crystal & case & functional & remark & shortest B(adsorbate)-N(surface) bond length [Å] & maximum change in B–Cl bond length upon adsorption [Å] \\
\hline
BCl$_3$ on NH$_2$-functionalized α-cristobalite SiO$_2$(101) (4.9 NH$_2$ per nm²) & molecularly adsorbed at 0.61 per nm² & r²SCAN+rVV10 & the surface is metastable, as it has a lower form & 1.57 & 0.118 \\